Simulation summary

1. MoLi3F5 (Cm, monoclinic): r2SCAN+U formation energy -2.72 eV/atom